Simulation summary

Task: estimate the r2SCAN meta-GGA result for a defect pair of C at a substitutional site and P at a substitutional site (CGe–PGe) in germanium (at the measured lattice, charge -1, atom: Ge with 1 C at 1.94 Å and 3 Ge at 2.45 to 2.51 Å, 1.9 Å from the defect).
Answer: QTAIM atomic charge of Ge in the ground state 0.46 e and shift in the QTAIM atomic charge of Ge from its value in the defect-free crystal 0.46 e

Task: estimate the r²SCAN on r²SCAN+rVV10 geometries result for a surface Ge atom (bonded to H, 2 Si and Ge; level with the surface's top heavy atom; one of 2 alike) of Si0.5Ge0.5(100)(2×1) surface with one hydrogen atom bonded to each end of every dimer (remark: one random arrangement of the alloy).
Answer: atoms-in-molecules (AIM) charge on Ge in the ground state 0.11 e and atoms-in-molecules (AIM) charge on Ge with the core vacancy present and its charge counted -0.39 e